r²SCAN run on interstitial B at the metastable form of the Σ5 (310)[001] symmetric tilt grain boundary in θ-CuAl2, one segregated atom for every 0.91 nm² of boundary (remark: not checked against measurements) finished: interstitial segregation energy from bulk CuAl₂ at the lowest-energy segregation site (negative if exothermic) = -0.77 eV